compound, space group, case, functional, "molecular H₂ adsorption energy (DFT, r2SCAN) [eV]"
monoclinic Nb₂Te₂S(010) slab, #11, -, r2SCAN, -0.37
T′-La2PdO4, I4/mmm, (103) surface, r2SCAN, -0.53
monoclinic Hf₃ZrN(001) slab, #8, -, r2SCAN, -0.47
triclinic Cu₃Mo₂O₉(121) slab, #2, -, r2SCAN, -0.10
tetragonal Mg₃ZrCd₄(112) slab, #123, -, r2SCAN, -0.56
orthorhombic Hg₃TeS₂(010) slab, #44, -, r2SCAN, -0.07
rhombohedral ScNbCN(10-14) slab, #160, -, r2SCAN, -0.13
Ce3PI3, I4132, (100) surface, r2SCAN, -0.13
orthorhombic ScTi₂N₂(103) slab, #71, -, r2SCAN, -0.14
orthorhombic Ba₄Ga₃Si(001) slab, #25, -, r2SCAN, -0.10
Sm3Hg5Cd, P63/mcm, (10-10) surface, r2SCAN, -0.23
Y2IrO6, P212121, (101) surface, r2SCAN, -0.19
cubic LaYMg₄(111) slab, #216, -, r2SCAN, -0.13
tetragonal Lu₂CoAl₄Si₂(001) slab, #139, -, r2SCAN, -0.19
zinc-blende ZnS, F-43m, (110) surface, r2SCAN, -0.06
trigonal LaAlSi₂(10-12) slab, #164, -, r2SCAN, -0.15
CaGeO₃ perovskite(120) slab, #62, -, r2SCAN, -0.13
tetragonal Cr₃MnAl₂(110) slab, #99, -, r2SCAN, -0.24
orthorhombic NaSn₃As₃(010) slab, #26, -, r2SCAN, -0.07
Cs2Y2Sb2Se9, C2/m, (10-1) surface, r2SCAN, -0.07
La4Sb3Te, I4/mmm, (001) surface, r2SCAN, -0.13
rhombohedral Li₂Sm₂Zn₁₅(0001) slab, #166, -, r2SCAN, -0.19
Th2NiP2, P63/mmc, (10-14) surface, r2SCAN, -0.16
orthorhombic CaB₂C₆(010) slab, #42, -, r2SCAN, -0.23
tetragonal Ca₅Ge₃(112) slab, #140, -, r2SCAN, -0.13
orthorhombic Mo₂Ni₆P₃(010) slab, #59, -, r2SCAN, -0.66
dolomite-type CaSn(BO₃)₂(10-14) slab, -, -, r2SCAN, -0.12
orthorhombic ordered Mg₀.₂₅Zn₀.₇₅O(010) slab, #26, -, r2SCAN, -0.15
orthorhombic Zn₂PN₃(100) slab, #36, -, r2SCAN, -0.14
orthorhombic KPtIn₃(101) slab, #62, -, r2SCAN, -0.07
BaTi4O9, Pmmn, (001) surface, r2SCAN, -0.09
monoclinic Sr₃Zn₂Bi₄(001) slab, #12, -, r2SCAN, -0.08